Simulation summary

crystal & symmetry & system & method & remark & on-site force constant of O (softest direction) [eV/Å²] & on-site force constant of O (intermediate direction) [eV/Å²] & on-site force constant of O (stiffest direction) [eV/Å²] \\
\hline
4H-SiC & P63mc & O on C's site, 4H polytype, hexagonal (h) C site, neutral, O relaxed off the site & r2SCAN meta-GGA & rough, as a distortion around the defect is nearly unstable & 6.1 & 11.6 & 25.6 \\
C & Fd-3m & O_C, in the q = -2 charge state & HSE06 hybrid DFT & from a small supercell, whose images affect the defect strongly & 11.0 & 30.8 & 61.0 \\